First-principles data

crystal; symmetry; system; functional; remark; electron affinity (EA) [eV]
rhombohedral MgSnP; R-3m, #166; (0001) slab, film 9.1 angstroms in thickness; rVV10; -; 3.23
RbCuO2; Cmcm; (100) surface, 7.3 Å film; r2SCAN; -; 3.26
monoclinic MgY2F8; C2/m, #12; (010) slab, film 10.5 angstroms in thickness; mBEEF; -; 2.13
rhombohedral ZnAl4As4Se; R3m, #160; (11-20) slab, film 8.0 angstroms in thickness; rSCAN; -; 4.12
monoclinic In5N2AsSb2; Cm, #8; (010) slab, film 6.0 angstroms in thickness; PBEsol; -; 4.40
monoclinic LiMnF4; P21/c, #14; (001) slab, film 13.1 angstroms in thickness; r2SCAN+rVV10; -; 5.34
monoclinic Ge5Si; P21/m, #11; (010) slab, film thickness: 8.0 Å, termination: H; SCAN; -; 3.27
RhPCl2; -; As-on-P substitution (As_P) in a sheet, 1 out of 9; HSE06; doubtful; 4.69
monoclinic WMo2S5Te; Cm, #8; atomically thin sheet, 2-layer-thick film; vdW-DF-cx; doubtful; 3.72
rhombohedral Tl2ZrBr6; R-3, #148; atomically thin sheet, 1-layer slab; r2SCAN+rVV10; -; 3.99
triclinic Ca2MnN3; P-1, #2; (001) slab, film 11.5 angstroms in thickness; r2SCAN; -; 3.04
CaAg2TeSe4; Imma; (110) surface, 8.5 Å film; r2SCAN+rVV10; -; 4.71
monoclinic ordered AlP0.25As0.25Sb0.5; Cm, #8; (010) slab, film 6.2 angstroms in thickness; HSE06; -; 4.87
monoclinic ordered Sn0.75Ge0.25S0.25Se1.75; Cm, #8; atomically thin sheet, 2-layer-thick film; PBEsol+D3(BJ); doubtful; 5.27
GaTaO4; Pna21; (100) surface, 8.4 Å film; PBEsol; -; 4.65
tetragonal Cu2ZnI4; I-42m, #121; (101) slab, film 15.9 angstroms in thickness; sX-LDA; -; 3.33